First-principles data

## adsorbate-free rutile-type TiO2(110), etch step HCl(g) → Cl (on 1 Ti) + H (on 1 O) (HCl splitting its H-Cl bond, starting over Ti and O), A = 1.15 nm² per surface cell
r2SCAN+rVV10 results
remark: not checked against measurements; no saddle was found; sensitive to the slab's thickness
ΔE‡ relative to the initial state: 0.00 eV

## cobalt-doped tetragonal HfO2 (space group P42/nmc) with Co on 6.25% of its cation sites and compensating vacancies on 3.12% of its O sites, 0 GPa, Hf30Co2O62 quasirandom supercell, single configuration
LDA results
remark: not checked against measurements; the tetragonal cell is distorted, and is tetragonal only on average
short lattice constant of the pseudocubic cell: 5.002 angstrom
intermediate-length cell edge in the pseudocubic setting: 5.009 angstrom
pseudocubic long-axis length: 5.077 angstrom

## gaseous Zn(SMe)2, name: bis(methanethiolato)zinc
B2GP-PLYP-D3(BJ)//ωB97X-D3(BJ) results
remark: not checked against measurements
vertical IP: 8.86 eV
adiabatic ionisation potential (AIP): 8.64 eV
EA_adiab: 0.57 eV
vertical electron detachment energy of the anion: 1.58 eV

## amorphous indium-zinc oxide (1:5 In:Zn), O atom (bonded to 1 In and 3 Zn at 1.94 to 2.26 Å), melt-quench model no. 2, without defects
LAK on r2SCAN geometries results
remark: such values missed their lab check; a learned potential made the glass; the sign means little, as η is near 1
electric quadrupole coupling constant C_Q of the O-17 nucleus: -2.50 MHz

## amorphous gallium-zinc oxide (5:1 Ga:Zn), Ga atom (neighbours O at 1.83, 1.87, 1.90 and 1.91 Å; nearest metal Ga at 2.91 Å; 1.85 Å from the defect) at an O vacancy (charge +1; the missing O was bonded to 3 Ga; nearest metals Ga at 1.7 Å, Ga at 1.9 Å, Ga at 2.1 Å, Ga at 2.8 Å and Zn at 3.1 Å)
r2SCAN results
remark: a learned potential made the glass; this form is never the stable one in HSE06
integrated s spin density within the atom's PAW sphere: 0.012 electrons
l = 1 projected spin population in the atom's PAW augmentation sphere: 0.020 electrons
on-site d spin population (PAW sphere): 0.013 electrons

## the reaction Mo(OH)* + H* → Mo* + H2O* on Mo/N-terminated β-Mo2N(001)
RPBE//rev-vdW-DF2 results
remark: the saddle is only one stage's, and another may be higher; a much lower path may exist; DFT didn't follow the whole path
activation barrier from reactants adsorbed at infinite separation: 2.21 eV

## amorphous SiO2 of ordinary density, built by bond switching, one N2 molecule, at one cell's lowest site, centred 3.13 Å from the nearest atom of the undisturbed glass, closest contact N to O 3.05 Å
PBE0-D3(BJ) on r2SCAN+rVV10 geometries results
remark: not checked against measurements; the glass is a bond-switching model
gas insertion energy E_ins (w.r.t. the free gas, negative for binding): -0.27 eV

## Ga DB backed by three N atoms near the interface of SiO2 with the polar faces of GaN, in the GaN, 0.6 Å away from interface 1 with SiO2, gallium face (0001)
HSE06 results
remark: one site in one model
net magnetic moment (spin only) in charge state -1: 0.00 μB
length of the shortest bond formed by the Ga atom, with N, charge state -1: 2.124 angstrom
atomic charge of Ga in the intrinsic atomic orbital basis, charge state -1: 0.32 e

## cubic SiGe (F-43m), recoiling Ge atom, E_PKA = 13.1 eV, single run, coordination 4 Si, 144-atom box, 0 K, recoil angle ≈3° to [111] and 68° to a PKA-to-neighbor bond vector, impact parameter b = 2.1 Å for Si 4.1 Å ahead
r2SCAN molecular dynamics results
ΔE_pot at 60.86 fs (relative to the pristine crystal): 8.33 eV
ΔE_pot at 89.85 fs (relative to the pristine crystal): 9.57 eV
ΔE_pot at 134.48 fs (relative to the pristine crystal): 10.16 eV
ΔE_pot at 199.07 fs (relative to the pristine crystal): 8.82 eV
ΔE_pot at 298.43 fs (relative to the pristine crystal): 9.84 eV
ΔE_pot at 442.51 fs (relative to the pristine crystal): 9.21 eV

## amorphous InGaZnO_x (In/Ga/Zn molar ratio 5/1/6), O atom (bonded to 2 In and 1 Zn; to 1 In and 2 Zn without the defect; 2.61 Å from the defect) at interstitial H (charge -1; as H on metal; nearest metals Zn at 1.7 Å, Zn at 1.7 Å, Zn at 1.8 Å, In at 2.9 Å and Zn at 3.3 Å)
LAK on r2SCAN geometries results
remark: such values missed their lab check; a learned potential made the glass; usually not the lowest form at this charge; includes a lasting rearrangement of the glass
electric quadrupole coupling constant C_Q of the O-17 nucleus: 3.32 MHz

## ClF3 adsorbed on freestanding graphene, adsorbed without dissociation, 0.77/nm²
r2SCAN+rVV10 results
remark: not checked against measurements
binding energy to the surface (negative if bound): -0.39 eV

## glassy Al2SiO5, reaction Si-O + H2O → Si-OH + H-O of one molecule with one Si-O bond, reaction at Si in 4-fold O coordination, cleaving a representative 1.66 Å bond to O that is linked to 1 Si and 2 Al at 106° and 116° to the cleaved bond
r2SCAN on r2SCAN+rVV10 geometries results
remark: not checked against measurements; a learned potential made the glass; other bonds change too; the search is unsure in glasses with a metal
pre-reactive complex energy relative to the separated reactants (free molecule and empty glass): -0.71 eV

## tetragonal P42/nmc ZrO2 with Y and Ta substituting 3.12% and 3.12% of the cations, respectively, 0 GPa, Zr30YTaO64 quasirandom supercell, single configuration
r2SCAN+rVV10 results
density ρ: 6.212 g cm⁻³
effective frequency of the polar phonons: 192 cm^-1

## bare NiAl(110), surface Ni atom (bonded to 6 Al and 4 Ni, and to Ta of the adsorbate; 0.1 Å below the adsorbate-free surface's top heavy atom) beside intact adsorbed TaF5, coverage 1.08 per nm²
r2SCAN on r2SCAN+rVV10 geometries results
ground-state q_Bader(Ni): -2.02 e
final-state partial charge on Ni from Bader analysis, including the charge of the core hole: -1.32 e

## near-interface oxygen vacancy in a-HfO2/a-InGaZnO4, interface 2, depth 3.3 Å into a-HfO2, 4 hafnium neighbors
TASK results
remark: one site in one model; shallow levels aren't counted; a lower structure may be missing
equilibrium charge state over the entire bandgap of amorphous InGaZnO4: 2 e

## initially clean α-Al2O3(0001) surface after adsorption of 10.2 HF molecules per nm², A = 1.37 nm² per surface cell
r2SCAN+rVV10 results
remark: a rebuilt layer, which a real surface needn't reach; from a provisional projection
mean H-O ICOHP for added H bonded to 1 O: -9.19 eV
mean hydrogen–oxygen bond order (ICOBI) for added hydrogen bound to 1 O: 0.75

## bare m-HfO2(-111) surface, C atom (bonded to H and 2 C; one of 3 alike) of intact adsorbed pyridine, areal coverage of 0.76 per square nanometer
HSE06 ΔSCF on r2SCAN+rVV10 geometries results
remark: not checked against measurements
core-level C 1s binding-energy shift (relative to C bonded to H and 2 C in gaseous pyridine, 1.39 and 1.39 Å from its heavy neighbours): 0.23 eV

## AlBr2I adsorbed on the (110) facet of Al3Ti with Al as the terminating layer
detailed balance with unit sticking on RPBE//rev-vdW-DF2 results
remark: the same calculation in rev-vdW-DF2 missed its lab check on binding energies
log10 of the thermal desorption rate constant k_des in s⁻¹ at 200 °C: 4.3
log10 of the thermal desorption rate constant k_des in s⁻¹ at 300 °C: 6.5
log10 of the thermal desorption rate constant k_des in s⁻¹ at 400 °C: 8.0

## zinc-blende ZnS(110), with one H2S for each top Zn, a third of them split into SH and H, reaction S-H* + MoO2Cl2 → S-MoO2Cl* + HCl (first ligand exchange), lateral cell area of 1.22 nm²
transition-state theory on RPBE//r2SCAN+rVV10 results
remark: r2SCAN+rVV10 missed its lab check on barriers; the reference surface relaxed to a lower form
log₁₀ of the rate of crossing the barrier from the gas, per free site, in s⁻¹, at p = 1 Torr and T = 100 °C: -12.1
log₁₀ of the rate of crossing the barrier from the gas, per free site, in s⁻¹, at p = 1 Torr and T = 200 °C: -9.4
log₁₀ of the rate of crossing the barrier from the gas, per free site, in s⁻¹, at p = 1 Torr and T = 300 °C: -7.7
log₁₀ of the rate of crossing the barrier from the gas, per free site, in s⁻¹, at p = 1 Torr and T = 400 °C: -6.4

## β-Si3N4 (P63/m), Ir on Si's site, charge +1, atom: Si with 4 N at 1.70 to 1.76 Å, 2.9 Å from the defect
PBEsol ΔSCF on r2SCAN geometries results
remark: such values missed their lab check; the frozen core may make Si's shifts 10 to 20% too large
Si 2p binding energy shift with respect to the pristine bulk: 0.65 eV

## the reaction O3* → O2* + O* on Rh(111) precovered with 9.9 O per nm², 1.01 nm² cell
r2SCAN+rVV10//rev-vdW-DF2 results
remark: the same calculation in rev-vdW-DF2 missed its lab check on clean surfaces' barriers; the layer rearranges into a higher form than its reference, and a lower one may exist; it may split as it lands; the saddle has no imaginary mode on a rigid slab; the search may have missed a lower arrangement of the layer; the slab's lower magnetic state isn't used
E_a from the adsorbed reactant: 0.40 eV

## the gas-phase dissociative ionization e⁻ + MnCl(CO)4 → MnCl(CO)3⁺ + CO + 2 e⁻
ωB97M-V//ωB97X-D3(BJ) results
remark: not checked against measurements; far from the other functionals
0 K thermochemical limit for the reaction: 7.64 eV

## aqueous cleavage of the Si-N bond of Si(NH2)2F-NHSiH3 (a cluster model of silicon nitride) by HO2⁻ (keeping its O-O bond), associative pathway, 3 additional explicit waters, etchant concentration 1 mol/L
r2SCAN-D4/SMD//B3LYP-D4 results
remark: this method missed its lab check
free energy of the pre-reaction complex with respect to the isolated reactants at 25 °C: 7.5 kJ/mol
Gibbs free energy of the first transition state (Si-O bond formation) relative to the separated reactants at 25 °C: 25.5 kJ/mol
ΔG(INT1, adduct) at 25 °C relative to separated reactants: -12.7 kJ/mol
G(INT2, adduct) − G(separated reactants) at 25 °C: 18.8 kJ/mol
ΔG(TS3, Si–N cleavage) vs. separated reactants at 25 °C: 30.3 kJ/mol
G(product complex) − G(separated reactants) at 25 °C: -30.1 kJ/mol

## bare TiN(100), reaction MoO2Cl2 → MoO2Cl* + Cl* at a full inhibitor layer of 1,2,4-triazole (bound by triazole → C2H2N3* + ½ H2; 5.6 per nm²), 1.78 nm² cell, gas at 10 Pa
transition-state theory on optB88-vdW//r2SCAN+rVV10 results
remark: not checked against measurements; the product can fall back, so it assumes a further step that takes 1 s; with estimated vibrations
log10 of net reaction events per site per second at 250 °C, disregarding competing reactions: -11.8
log10 of net reaction events per site per second at 400 °C, disregarding competing reactions: -11.8
log10 of net reaction events per site per second at 550 °C, disregarding competing reactions: -12.2